[HSE] HgZn2S2Se [P3m1], Au on the Hg site, 1-in-4 replacement (remark: doubtful: it includes the strain energy of another functional's geometry): energy of substitution = 1.49 eV